DFT results

Q: What does rev-vdW-DF2 give for Ba2PtCu in R3m?
A: The density ρ is 6.23 g/cm^3, the energy above the convex hull of competing phases is 38 meV/atom and the DOS at the Fermi level is 1.05 per eV per atom.

Task: estimate the r2SCAN+rVV10 result for cubic Nb6Pd7Al16 in Fm-3m.
Answer: maximum on-site magnetic moment 0.33 Bohr magnetons, spontaneous magnetization 0.08 T, magnitude of the spin polarization at the Fermi level 54 % and energy of the lowest non-ferromagnetic order relative to the ferromagnetic state 8 meV per magnetic atom

Q: What does GGA-PBEsol give for tetragonal CeCoGe in P4/nmm?
A: The B0 is 88 GPa.

Q: What does HSE06 give for tetragonal calcium titanium oxide in I4/mcm?
A: The calculated VBM–CBM gap is 3.9 eV.
In experiments on CaTiO3 (Pnma), the band gap is 3.62 eV.

Q: What does r²SCAN give for orthorhombic HfFeSi in Pnma (no spin)?
A: The E_form is -0.6 eV per atom.

Q: What does r²SCAN give for monoclinic Cu2In2Se3S in C2?
A: The volume per atom is 24 Å^3/atom.

Task: estimate the DD-RSH-CAM with spin-orbit coupling result for triclinic Ag4TeS5 in P-1.
Answer: calculated DD-RSH-CAM minimum direct gap minus fundamental gap 0.10 eV

Task: estimate the r2SCAN+rVV10, without spin-orbit coupling, averaged at 300 K, over all directions result for monoclinic manganese bismuth selenide in C2/m.
Answer: mean hole effective mass mh* 0.65 mₑ